Crystal  Case  Method  Remark  Result
gas-phase reaction Ge(NMe2)2 → GeH(NMe2) + MeN=CH2  -  ωB97M-V//PBE0-D3(BJ)  not checked against measurements  reaction enthalpy ΔHr at T = 298 K 137.2 kJ mol⁻¹; reaction free energy at 298 K and 1 bar 86 kJ mol⁻¹; reaction free energy at 500 K and 1 bar 50 kJ mol⁻¹; reaction free energy at 700 K and 1 bar 15 kJ mol⁻¹
gas-phase reaction CH3CH2SH + Si(O)(OSiH3)3 → CH2CH2SH + Si(OH)(OSiH3)3  second reactant: a molecular model of a non-bridging oxygen, which is an Si-O radical; surface modeled: silica  ωB97M-V//ωB97X-D3(BJ)  not checked against measurements  enthalpy change of the reaction at 298 K -86.9 kJ mol⁻¹; Gibbs free energy of reaction at 100 °C and 1 bar -87.1 kJ mol⁻¹; Gibbs free energy of reaction at 200 °C and 1 bar -87.8 kJ mol⁻¹; Gibbs free energy of reaction at 300 °C and 1 bar -88.9 kJ mol⁻¹; Gibbs free energy of reaction at 400 °C and 1 bar -90.1 kJ mol⁻¹
gas-phase reaction WOCl4 → WCl4 + O  -  rev-vdW-DF2//PBE0-D3(BJ)  not checked against measurements  reaction enthalpy ΔrH at T = 298 K 663.6 kJ mol⁻¹
gas-phase ligand exchange Si(CH3)3(N(CH3)2) + BH3 → SiH(CH3)3 + BH2N(CH3)2  -  PBE0-D3(BJ)//ωB97X-D3(BJ)  not checked against measurements  enthalpy change of the reaction at 298 K -116.8 kJ mol⁻¹
the gas-phase reaction MoO2Br2 + Si(NH2)(OSiH3)3 → MoO(NHSi(OSiH3)3)(OH)Br2  second reactant: a molecular model of an amino group on oxide; surface modeled: silicon oxynitride  r2SCAN-D4//ωB97X-D3(BJ)  not checked against measurements; the new group bends back onto the metal, which a surface may not allow  enthalpy change of the reaction at 298 K -0.1 kJ mol⁻¹
gas-phase reaction SbH2Ph → SbH + C6H6  -  r2SCAN-D4//PBE0-D3(BJ)  not checked against measurements  reaction enthalpy ΔHr at T = 298 K 60.8 kJ mol⁻¹
gas-phase oxygen transfer Ir(MeCp) + N2O → IrO(MeCp) + N2  -  PBE0-D3(BJ)//ωB97X-D3(BJ)  the same calculation in ωB97M-V missed its lab check on transition metals' reaction enthalpies; strong spin-orbit coupling is left out  enthalpy change of the reaction at 298 K -448.5 kJ mol⁻¹
gas-phase reaction InEt3 + NH3 → InEt2(NH2) + C2H6  -  PBE0-D3(BJ)  not checked against measurements  reaction enthalpy ΔHr at T = 298 K -52.0 kJ mol⁻¹; entropy change of the reaction at 298 K and 1 bar -5 J/(mol K)
gas-phase conversion of TiCl4 to Ti(NH2NH)Cl3 via protonolysis by N2H4 with release of HCl  -  CCSD(T)//ωB97X-D3(BJ)  the same calculation in ωB97M-V missed its lab check on transition metals' reaction enthalpies  enthalpy change of the reaction at 298 K -2.4 kJ mol⁻¹
the gas-phase ligand exchange TaCl5 + Al(N(CH3)2)3 → Ta(N(CH3)2)Cl4 + Al(N(CH3)2)2Cl  -  ωB97M-V//ωB97X-D3(BJ)  not checked against measurements  enthalpy change of the reaction at 298 K -79.0 kJ mol⁻¹; Gibbs free energy of reaction at 100 °C and 1 bar -91.2 kJ mol⁻¹; Gibbs free energy of reaction at 200 °C and 1 bar -94.3 kJ mol⁻¹; Gibbs free energy of reaction at 300 °C and 1 bar -97.5 kJ mol⁻¹; Gibbs free energy of reaction at 400 °C and 1 bar -100.6 kJ mol⁻¹
gas-phase oxidative addition of SiH2Cl2 to PtCl2(CO)2 to form PtH(SiHCl2)Cl2(CO)2  -  PBE0-D3(BJ)//ωB97X-D3(BJ)  the same calculation in ωB97M-V missed its lab check on transition metals' reaction enthalpies  enthalpy change of the reaction at 298 K 21.8 kJ mol⁻¹
gas-phase reaction Al(EtCp)Cl2 → Al(cyclo[C(CH2)CHCHCHCH])Cl2 + CH3  -  CCSD(T)//PBE0-D3(BJ)  not checked against measurements  reaction enthalpy ΔrH at T = 298 K 332.9 kJ mol⁻¹